First-principles data

With r2SCAN, we obtain for the (010) facet of CeNbO₄ (cerium niobate) (C2/c, No. 15) (5.6 Å thick film) a net spin moment of 0.17 μ_B/atom.
With r2SCAN, we obtain for RuInO₄ (P2/c, No. 13) (remark: not the ground state) a net spin moment of 0.50 μ_B/atom.
Calculations on the (10-11) surface of Ti6WO12 (R-3) (11.3 Å film) with HSE12 yield a net spin moment of 0.11 μ_B/atom.
With r2SCAN, we obtain for Fe2GeO5 (Cmcm) a net spin moment of 1.25 μ_B/atom.
Calculations on the (112̄0) facet of PbMn₂O₆ (P3̄1m, No. 162) (7.4 Å thick film) with PBEsol (remark: not the ground state) yield a net spin moment of 0.44 μ_B/atom.
With HSE06, we obtain for V₂TiMoO₈ (Cmm2, No. 35) a net spin moment of 0.33 μ_B/atom.
Calculations on an isolated sheet of MoVPt₂Se₈ (P2, No. 3) (1L) with r2SCAN (remark: doubtful) yield a net spin moment of 0.08 μ_B/atom.
Calculations on Ba₂VS₄ (P2₁/m, No. 11) with PBEsol yield a net spin moment of 0.14 μ_B/atom.
Calculations on the (100) facet of FeCoGa (I4mm, No. 107) (7.1 Å thick film) with BEEF-vdW yield a net spin moment of 1.29 μ_B/atom.
With PBEsol, we obtain for the (101̄0) facet of RuCo₃ (P3̄m1, No. 164) (8.9 Å thick film) a net spin moment of 1.22 μ_B/atom.
Calculations on Fe₁₀CoNi (P1̄, No. 2) with HSE06 yield a net spin moment of 2.64 μ_B/atom.
Calculations on a (100)-cut slab of IrNi₄ (approximately 8 Å thick, {310} in cubic notation, with iron replacing the outermost nickel) with PBEsol yield a net spin moment of 0.90 μ_B/atom.
With PBEsol, we obtain for the (110) facet of CrGeO₄ (I4₁md, No. 109) (4.4 Å thick film) a net spin moment of 0.33 μ_B/atom.
With r2SCAN, we obtain for the (100) facet of Cd₄MnS₄Se (I4̄, No. 82) (18.3 Å thick film) a net spin moment of 0.50 μ_B/atom.
With PBEsol, we obtain for VMnCoSi (F4̄3m, No. 216) a net spin moment of 0.23 μ_B/atom.
Calculations on Mn₅Fe₃Co₄Sn₂Si₂ (I4̄2m, No. 121) with r2SCAN yield a net spin moment of 1.70 μ_B/atom.